Task: estimate the HSE06 ΔSCF on r2SCAN+rVV10 geometries result for a C atom (in a molecule with no bond to the surface; bonded to 3 H and Si; one of 3 alike) of intact adsorbed SiMe3F on a-SiO₂ functionalized with OH at 4.1 groups/nm² (coverage 0.69 per nm²) (remark: not checked against measurements; one small patch, and a learned potential made the glass; the surface is metastable, as it has a lower form).
Answer: core-level C 1s binding-energy shift (relative to C bonded to 3 H and Si in gaseous SiMe3F) -0.81 eV

Q: What does HSE06 ΔSCF on r2SCAN+rVV10 geometries give for a C atom (in a molecule with no bond to the surface; bonded to H, 2 C and Ru; C-C 1.44 to 1.52 Å, C-Ru 2.15 Å; one of 4 alike) of intact adsorbed (benzene)(1,3-cyclohexadiene)ruthenium on amorphous Al2O3 with 7.2 OH per nm² (coverage 0.90 per nm²) (remark: not checked against measurements; one small patch, and a learned potential made the glass; the surface is metastable, as it has a lower form)?
A: The core-level C 1s binding-energy shift (relative to C bonded to H, 2 C and Ru in gaseous Ru(C6H6)(chd), a mean over 4 such atoms) is -0.83 eV.

Task: estimate the PBEsol ΔSCF on r2SCAN+rVV10 geometries result for a C atom (bonded to 3 H and N; C-N 1.49 Å; one of 7 alike) of intact adsorbed Sn(NMe2)4 on β-Si₃N₄ (0001) surface without adsorbates (coverage 0.67 per nm²) (remark: not checked against measurements; the surface is metastable, as it has a lower form).
Answer: core-level C 1s binding-energy shift (relative to C bonded to 3 H and N in gaseous Sn(NMe2)4) 0.53 eV

Task: estimate the HSE06 ΔSCF on r2SCAN+rVV10 geometries result for a C atom (in C5H7O2; bonded to 3 H and C; one of 2 alike) of reacted acetylacetone (enol) (split into C5H7O2 (on Hf) and H (on O)) on clean m-HfO₂(-111) (coverage 0.76 per nm²) (remark: not checked against measurements; other products may be lower).
Answer: core-level C 1s binding-energy shift (relative to C bonded to 3 H and C in gaseous Hacac, a mean over 2 such atoms) -0.79 eV